Calculated properties

wurtzite GaN containing 16.7 at.% scandium relative to total cations, (0001) film, ε_xx = ε_yy = -1%, single SQS cell (Ga40Sc8N48)
functional: DFT (PBEsol)
remark: not checked against measurements
lattice constant a: 3.206 Å
lattice constant c: 5.241 Å

wurtzite-type GaN with scandium on 41.7% of the cation sites, filling adjoining basal planes sequentially, variable-cell relaxation to zero stress, Ga28Sc20N48 supercell
functional: DFT-LDA
lattice constant a: 3.275 Å
lattice constant c: 5.248 Å

layered hexagonal (held flat) AlN with In on 41.7% of the cation sites, stress-free, one quasi-random Al28In20N48 cell
functional: r2SCAN+rVV10
remark: not checked against measurements
lattice constant a: 3.464 Å
lattice constant c: 4.556 Å

wurtzite AlN with Zr on 12.5% of the cation sites and compensating vacancies on 4.17% of the cation sites, stress-free, one quasi-random Al40Zr6N48 cell
functional: DFT-LDA
remark: not checked against measurements
lattice constant a: 3.168 Å
lattice constant c: 4.919 Å

Gd-doped layered hexagonal AlN (33.3% of cation sites, layers held flat), in-plane cell vectors of the wurtzite phase's (0001) plane scaled by -1% biaxial strain, one special quasi-random Al32Gd16N48 cell
functional: r2SCAN meta-GGA
remark: not checked against measurements
lattice constant a: 3.322 Å
lattice constant c: 5.295 Å

Y-doped polar orthorhombic HfO2 (Pca2₁) with Y on 6.25% of cation sites and charge-compensating vacancies on 1.56% of O sites, (111) film, ε_xx = ε_yy = +2%, single SQS cell (Hf30Y2O63)
functional: r2SCAN+rVV10
remark: not checked against measurements
lattice constant a: 5.287 Å
lattice constant b: 5.077 Å
lattice constant c: 5.107 Å

wurtzite ZnO with Se on 4.17% of the anion sites, stress-free, Zn48O46Se2 cell
functional: r2SCAN+rVV10
remark: not checked against measurements
lattice constant a: 3.254 Å
lattice constant c: 5.245 Å

ZrO2:Ge (polar orthorhombic, Pca2_1) with Ge on 3.12% of cation sites and 1.56% of O sites vacant, the vacancies uncompensated, no applied stress, one SQS realization with cell contents Zr31GeO63
functional: DFT-LDA
remark: not checked against measurements
lattice constant a: 5.219 Å
lattice constant b: 5.009 Å
lattice constant c: 5.041 Å